Formula; Space group; System; Method; Substitution energy [eV]
tetragonal Zr2NbPt9; P4/mmm; Zn atom occupying a Pt lattice site (site 2 of 4), site fraction 1/18; DFT-r2SCAN; 1.76
wolframite-type ScTaO4; P2/c; As substituting for Sc, 1 in 4; DFT-PBEsol; 7.08